Q: What does DFT (r2SCAN) give for the (100) Ta3Nb surface (space group Pm-3n, No. 223)?
A: The workfunction is 3.86 eV.